Simulation summary

We ran r2SCAN on TiWO$_{4}$ (I4$_{1}$md, no. 109) and found that its E$_{f}$ is -2.64 eV per atom.